Calculated properties

compound, space group, case, method, remark, result
amorphous SiO2 bearing 2.1 trimethylsiloxy groups and 2.1 OH groups per nm², -, "etch step (*O)3Si(OH) + HF(g) + NH3(g) → (*O)2SiF(OH) + *OH + NH3(g) (HF breaking the Si-O back bond, with NH3 as the proton's relay), at the Si that starts bonded to O at 1.60, O at 1.61, O at 1.62 and O at 1.65 Å, whose 1.61 Å bond breaks, 1.45 nm² cell", HSE06-D3(BJ)//r2SCAN+rVV10 with a ωB97M-V cluster correction, not checked against measurements; a better way to the gas may need less; one patch of a glass that a learned potential made; one site of one small amorphous model, desorption energy of the gaseous product 0.55 eV
zircon-type hafnium silicate, -, "B-Al pair (B_Si–Al_Si), charge -1, spin 1/2, about Cs symmetry, nucleus: Al with 4 O at 1.72 to 1.73 Å, part of the defect, 3.2 Å from the atom with the most spin", DD-PBE0 on HSE06 geometries, -, quadrupole coupling eQVzz/h of ²⁷Al -9.42 MHz; net spin on the atom (in its Voronoi cell) -0.001 electrons
cubic cadmium telluride (CdTe), F-43m, "in tension along [100], other stresses relaxed", DFT-r2SCAN, past the first instability in r2SCAN, "lowest phonon frequency (over a small supercell's wavevectors without the translations, negative if imaginary, at 30% tensile strain) 0.72 THz"
the reaction Ir(C2H4)2(Cp)* → Ir(cyclo[CCHCHCHCH])(C2H4)2* + H* on Ir(111) precovered with 5.6 NH per nm², -, 1.61 nm² cell, optB88-vdW//rev-vdW-DF2, the same calculation in rev-vdW-DF2 missed its lab check on clean surfaces' barriers; counts from the reactant's rearranged layer; the search may have missed a lower arrangement of the layer, energy of the transition state relative to the gas-phase reactant -0.32 eV
baddeleyite-type hafnia, -, "Ir replacing Hf, charge -2, spin 1/2, about C1 symmetry, nucleus: Hf with 7 O at 2.04 to 2.21 Å, 3.56 Å from the atom with the most spin", DFT-HSE06, this charge is never the stable one, net spin on the atom (in its Voronoi cell) 0.001 electrons
Zn solute at the (20-21)[1-210] STGB in hcp Ru, -, "substituting for Ru, 4.18 solute atoms per nm²", PBEsol + Landauer transport, the same calculation in r2SCAN missed its lab check on pure metals' clean boundaries; may not be converged, specific resistance added to the clean boundary's 0.225 fΩ m²; specific resistance 0.697 fΩ m²; mean electron reflection probability 51.0 %; Landauer conductance per area 0.7318 ×10¹⁵ S/m²
"chlorinated rutile TiO2(110), with 2.6 terminal Cl and 2.6 bridging Cl per nm²", -, "S atom (bonded to H and C, and to Ti of the surface; donating an H bond to O) of intact adsorbed EtSH, coverage 0.87 per nm²", r2SCAN ΔSCF on r2SCAN+rVV10 geometries, not checked against measurements, core-level S 2p3/2 binding-energy shift (relative to S bonded to H and C in gaseous EtSH) 0.20 eV; initial-state part of the S 2p3/2 shift (relative to S bonded to H and C in gaseous EtSH) 2.18 eV; final-state (screening) part of the S 2p3/2 shift (relative to S bonded to H and C in gaseous EtSH) -1.98 eV
gallium arsenide (GaAs), -, "Au replacing Ga, net spin 2 μB at charge 0 and 1 μB at charge -1", HISS, the spin is unsure; such values missed their lab check, "relaxation energy (charge 0, from the geometry of charge -1) 0.13 eV; Huang Rhys factor (charge 0, from the geometry of charge -1) 11; effective phonon energy (charge 0, along the 0/-1 configuration coordinate) 12 meV; relaxation energy (charge -1, from the geometry of charge 0) 0.14 eV; Huang Rhys factor (charge -1, from the geometry of charge 0) 11; effective phonon energy (charge -1, along the 0/-1 configuration coordinate) 12 meV"
zinc selenide (ZnSe), -, "vacancy-vacancy pair (Vac_Se–Vac_Se), in its lowest form at each charge", DFT-HSE06, not checked against measurements, "change in formation energy at a hydrostatic volume change of -1.5% (charge +2, Fermi level at the valence band top) 43 meV; change in formation energy at a hydrostatic volume change of +1.5% (charge +2, Fermi level at the valence band top) -69 meV; change in formation energy at -2% biaxial strain in the (001) plane in the most favourable orientation (charge +2, Fermi level at the valence band top) 41 meV; change in formation energy at +2% biaxial strain in the (001) plane in the most favourable orientation (charge +2, Fermi level at the valence band top) 15 meV; change in formation energy at -1% strain under uniaxial stress along [110] in the most favourable orientation (charge +2, Fermi level at the valence band top) 41 meV; change in formation energy at +1% strain under uniaxial stress along [110] in the most favourable orientation (charge +2, Fermi level at the valence band top) 10 meV"
anatase TiO2 co-doped with 1 Sc and 1 P on Ti sites per 16 formula units, -, "lowest arrangement found, stress-free, space group P1, the ideal anatase cell's axes a ≤ b", r2SCAN+rVV10, "this method missed its lab check; the cell is polar, so this may be a frozen ferroelectric's response", soft-mode frequency along a 62 cm-1; soft-mode frequency along b 75 cm-1; soft-mode frequency along c 310 cm-1; soft-mode share of the ionic permittivity along a 0.32; soft-mode share of the ionic permittivity along b 0.12; soft-mode share of the ionic permittivity along c 0.22
β-Si3N4(0001) bearing 6.0 NH2 groups and 6.0 NH groups per nm², -, "reaction N-H* + Ni(iPr-amd)2 → N-Ni(iPr-amd)* + HiPr-amd (first ligand exchange; iPr-amd = N,N'-diisopropylacetamidinato), 1.50 nm² cell", RPBE//r2SCAN+rVV10, "r2SCAN+rVV10 missed its lab check on barriers; a higher saddle may lie on the way; a spin crossing wasn't calculated; its electronic state is in doubt; the path ends above the lowest product, and the step's own rise may be far lower", "overall barrier (largest rise from any state to a later one, desorption included) 2.67 eV"
bare AlN(10-10) surface, -, "Zr atom (in C9H17N2Zr; bonded to 2 N and 5 C, and to 2 N and Al of the surface) of reacted ZrCp(NMe2)3 (split into C9H17N2Zr (on Al and N) and C2H6N (on Al)), coverage 0.59 per nm²", PBEsol ΔSCF on r2SCAN+rVV10 geometries, "not checked against measurements; other products may be lower; less sure, as electrons probably drifted into a level that the hole pulls down; less sure for a transition metal in a compound", core-level Zr 3d5/2 binding-energy shift (relative to Zr bonded to 3 N and 5 C in gaseous ZrCp(NMe2)3) 1.24 eV
"amorphous mixed oxide of indium, gallium and zinc in the atomic proportions 1:3:6", -, "Ga atom (with a share of the trapped electrons; neighbours O at 1.87, 1.87 and 1.94 Å; nearest metal Zn at 2.53 Å; 1.7 Å from the defect) at an O vacancy holding one H (charge -1; as H on metal; the missing O was bonded to 1 Ga and 3 Zn; nearest metals Zn at 1.5 Å, Ga at 1.7 Å, Zn at 2.0 Å, Zn at 2.3 Å and Ga at 3.5 Å)", DFT-r2SCAN, "not checked against measurements; a learned potential made the glass; metals trap two of the electrons, and in HSE06 such forms are almost never as stable as charge +1; without the cell's charged background, about 0.2 eV higher per unit of positive charge; with the core hole its sign may differ", initial-state Ga 1s binding-energy shift (relative to its element's mean in the defect-free film) -0.09 eV; initial-state Ga 1s binding-energy shift (relative to the same atom without the defect) 0.02 eV
gas-phase ion-pair formation e⁻ + HfI(NMe2)3 → HfI(NMe2)2⁻ + NMe2⁺ (rearranged) + e⁻, -, -, B2GP-PLYP-D3(BJ)//ωB97X-D3(BJ), not checked against measurements, thermochemical threshold energy at 0 K 9.58 eV
the gas-phase ligand exchange Ti(N(CH3)2)3Cp + Zn(C2H5)2 → Ti(N(CH3)2)2(C2H5)Cp + Zn(N(CH3)2)(C2H5), -, -, transition-state theory with Eckart tunneling on ωB97M-V//ωB97X-D3(BJ), "not checked against measurements; part of the path wasn't followed, so the barrier may be higher", "log10 of the reaction probability per collision (100 °C, high-pressure limit) -18.7; log10 of the reaction probability per collision (200 °C, high-pressure limit) -16.5; log10 of the reaction probability per collision (300 °C, high-pressure limit) -15.0; log10 of the reaction probability per collision (400 °C, high-pressure limit) -13.9"
amorphous Ga2O3 network, -, "reaction Ga-O + H2 → Ga-H + H-O of one molecule with one Ga-O bond, at one 1.84 Å bond picked as typical, with the attacked Ga bonded to 5 O, and the leaving O to 3 Ga at angles of 99° and 129° to the bond", PBE0-D3(BJ) on r2SCAN+rVV10 geometries, a learned potential made the glass, "calculated gap of the cell at Γ (before the molecule comes) 4.38 eV; calculated gap of the cell at Γ (with the molecule beside it, before it reacts) 4.46 eV"